When the 99Ru Mössbauer effect in Ru2 Sc1 Zr1 (Fm-3m) is calculated with r²SCAN, the isomer shift at Ru nuclei with respect to a metallic Ru absorber is -0.08 mm/s and the Mössbauer quadrupole coupling of ruthenium is 0.00 mm/s.